formula & symmetry & system & method & remark & result \\
\hline
θ-Al₂Cu & - & neutral aluminum vacancy, 24-atom host supercell & PBE+D3(BJ) & - & near-Fermi-level density of states (DOS, window half-width ≈ 0.4 eV) 0.371 states/eV per atom \\
monoclinic W₂HfMoS₄Se₄ & No. 6 & - & LDA & doubtful & near-Fermi-level density of states (DOS, window half-width ≈ 0.4 eV) 0.330 states/eV per atom \\
MnPt2Ni9 & P2/m & neutral Pt vacancy, 24-atom cell & GGA-PBEsol & - & near-Fermi-level density of states (DOS, window half-width ≈ 0.4 eV) 1.374 states/eV per atom; spin polarisation in the vicinity of the Fermi level -38.73 %; total magnetic moment per cell 18.9 μ_B; largest local spin magnetic moment μ_spin 3.149 μ_B \\
orthorhombic HfTiN & No. 65 & neutral nitrogen vacancy (next to 2 Hf and 4 Ti), 24-atom host supercell & WC & - & near-Fermi-level density of states (DOS, window half-width ≈ 0.4 eV) 0.584 states/eV per atom \\
Ti2SiGe & C2/m & - & r²SCAN & - & near-Fermi-level density of states (DOS, window half-width ≈ 0.4 eV) 0.564 states/eV per atom \\
orthorhombic CuSe₂ & No. 58 & neutral selenium on the copper site, 24-atom host supercell & GGA-PBE & - & near-Fermi-level density of states (DOS, window half-width ≈ 0.4 eV) 0.415 states/eV per atom \\
orthorhombic TiPt₃ & No. 65 & at a (110) biaxial strain of -0.5% & GGA-PBE & - & near-Fermi-level density of states (DOS, window half-width ≈ 0.4 eV) 0.533 states/eV per atom \\
tetragonal NaAlSi & No. 129 & neutral interstitial oxygen atom, 24-atom host supercell & BLYP & - & near-Fermi-level density of states (DOS, window half-width ≈ 0.4 eV) 0.161 states/eV per atom \\
hexagonal close-packed Ir & - & substitutional nickel impurity, 1 of 36 replaced & GGA-PBEsol & - & near-Fermi-level density of states (DOS, window half-width ≈ 0.4 eV) 1.145 states/eV per atom \\
Nd2NiO4 & I4/mmm & N substituting for O (4-fold site), 12.5% N & r²SCAN & - & near-Fermi-level density of states (DOS, window half-width ≈ 0.4 eV) 0.515 states/eV per atom; spin polarisation in the vicinity of the Fermi level 81.91 %; total magnetic moment per cell 11.01 μ_B; largest local spin magnetic moment μ_spin 2.520 μ_B \\
C14 HfAl₂ & - & neutral hafnium vacancy, 36-atom host supercell & r²SCAN & doubtful: the average over energy may be far from the value at the Fermi level itself, and can even change the other way & near-Fermi-level density of states (DOS, window half-width ≈ 0.4 eV) 0.320 states/eV per atom \\
TiNbAlC & P-3m1 & - & r²SCAN & - & near-Fermi-level density of states (DOS, window half-width ≈ 0.4 eV) 0.323 states/eV per atom \\
monoclinic ordered NbAs₀.₂₅P₀.₇₅ & No. 8 & - & AM05 & - & near-Fermi-level density of states (DOS, window half-width ≈ 0.4 eV) 0.270 states/eV per atom \\
monoclinic NbWS₂Se₂ & No. 6 & phosphorus incorporated on the sulfur sublattice (site 1 of 4), P doping level: 12.5% & rVV10 & - & near-Fermi-level density of states (DOS, window half-width ≈ 0.4 eV) 0.547 states/eV per atom \\
monoclinic CuAl₇ & No. 10 & - & r2SCAN+rVV10 & - & near-Fermi-level density of states (DOS, window half-width ≈ 0.4 eV) 0.361 states/eV per atom \\
trigonal MoSi₄C₅ & No. 156 & neutral carbon vacancy (site 5 of 5), 40-atom host supercell & LAK & doubtful: the average over energy may be far from the value at the Fermi level itself, and can even change the other way & near-Fermi-level density of states (DOS, window half-width ≈ 0.4 eV) 0.229 states/eV per atom \\